DFT results

Mg3Hg3Se5Te (P3m1, trigonal) was studied in DFT (PBEsol), where its E_f equals -0.66 eV/atom.
Within HSE06 hybrid DFT, Mg3Lu4Al (P4/mmm, tetragonal) (biaxially strained by +2.4% in the (001) plane, cell otherwise fixed) is found to have a calculated energy gap of 0.00 eV.
CdZrSi2O7 (C2, monoclinic) was studied in MS2 (remark: doubtful: it includes the strain energy of another functional's geometry), where its E_f equals -2.81 eV/atom.
Within r2SCAN meta-GGA, YLuN2 (P-3m1, trigonal) (P = 4 GPa) is found to have a (V − V_0)/V_0 of -2.136 %.
Within optB88-vdW, As2SeTe2 (R-3m) is found to have a wavenumber of the lowest-lying optical phonon at the Brillouin zone centre (negative if imaginary) of 51.15 cm⁻¹.
Within r2SCAN+rVV10, V3Rh2 (C2/c, monoclinic) is found to have an atomic volume of 13.4 Å^3/atom.
ScAuHg (P4/mmm) was studied in LAK, where its atomic volume equals 21.2 Å^3/atom.
Within GAM, LaPdInGa2 (Imm2, orthorhombic) (biaxially strained by +4.5% in the (100) plane, cell otherwise fixed) is found to have a D(E) averaged from about 0.2 eV below to about 0.2 eV above E_F of 0.606 states/eV per atom.
Within DFT (PBEsol), TiCo6Pt5 (Cmmm, orthorhombic) (using the TiCo6Al5 cell parameters) is found to have a net magnetization of 0.70 μB per atom.
Within HSE06+D3, Pt3NiS8 (R-3m) (+0.8% biaxial strain in the (10-10) plane) is found to have an atomic volume of 19.4 Å^3/atom.
Fe5RuPd4 (Cmmm, orthorhombic) was studied in DFT (PBEsol), where its crystal density equals 10.35 g/cm³, its ⟨d_NN⟩ equals 2.605 Å, its lattice parameter a equals 3.758 Å, its unit cell dimension b equals 18.77 Å, its unit cell dimension c equals 3.669 Å and its average distance from the Ru site to its 12 nearest neighbors equals 2.615 Å.
Experimentally, MnFeCoNi (fcc, Fm-3m) at ambient pressure has a saturation moment per atom of 0.19 μB (as-cast, not at 0 K). Within DFT (PBEsol), MnFeCoNi (I-4m2) (at 3 GPa) is found to have a net magnetization of 0.98 μB per atom.
Within GFN1-xTB (tight binding), Ga3Al2P4As (R3m, rhombohedral) ((0001) plane strained biaxially by +0.5%) is found to have a strain energy E_s of 0.504 meV per atom and an average in-plane normal stress (+ tensile, − compressive) of 0.719 GPa.
Within DFT (PBEsol), Cd2Sn2STe3 (Pmmm, orthorhombic) is found to have a D(E) averaged from about 0.2 eV below to about 0.2 eV above E_F of 0.226 states/eV per atom.
Cu3SbSe4 (Amm2) was studied in HSE06 hybrid DFT, where its D(E) averaged from about 0.4 eV below to about 0.4 eV above E_F equals 0.347 states/eV per atom.
InTa3Bi5 (P6/mmm, hexagonal) was studied in MGGAC, where its D(E) averaged from about 0.2 eV below to about 0.2 eV above E_F equals 0.523 states/eV per atom.
Within TM, NiGaSi2O6 (R3, rhombohedral) is found to have a D(E) averaged from about 0.2 eV below to about 0.2 eV above E_F of 0.522 states/eV per atom, a degree of spin polarisation around E_F of -94.38 % and a largest atomic spin magnetic moment of 1.066 μ_B.
HfNb2TiO8 (P2/m, monoclinic) was studied in vdW-DF2, where its D(E) averaged from about 0.4 eV below to about 0.4 eV above E_F equals 0.490 states/eV per atom, its degree of spin polarisation around E_F equals 33.85 % and its largest atomic spin magnetic moment equals 0.570 μ_B.
InGa2 (I4/mmm) (+3% biaxial strain in the (001) plane, other dimensions held) was studied in LDA (VWN), where its calculated energy gap equals 0.00 eV.
Within MACE-MPA-0 (machine-learned potential), InGa4AsPSb3 (P1, triclinic) is found to have an E_f of -0.19 eV/atom.
YLuZr6Cu4 (I4mm, tetragonal) was studied in MACE-MPA-0 (machine-learned potential), where its second-order elastic constant C44 equals 54.32 GPa, its Poisson's ratio (Voigt–Reuss–Hill average) equals 0.292, its longitudinal wave velocity of the polycrystalline aggregate equals 4.419 km/s, its transverse elastic wave velocity in the polycrystal equals 2.396 km/s and its elastic-constant Debye temperature T_D equals 290.4 K.
Be2HgZnTeSe3 (Cm, monoclinic) (biaxially strained by +1.6% in the (001) plane, cell otherwise fixed) was studied in r2SCAN meta-GGA, where its hole eff. mass (directional harmonic avg.) equals 0.331 m₀, its strain energy E_s equals 5.114 meV per atom and its average in-plane normal stress (+ tensile, − compressive) equals 2.211 GPa.
Within optB88-vdW, Hf2GaN (R-3m) (-0.5% uniaxial strain along [11-20]) is found to have a D(E) averaged from about 0.2 eV below to about 0.2 eV above E_F of 0.350 states/eV per atom and a Fermi-surface average of v_F of 5.135 10⁵ m/s.
Cu2HgSnS2Te2 (C2, monoclinic) was studied in DFT (PBEsol), where its atomic volume equals 24.9 Å^3/atom.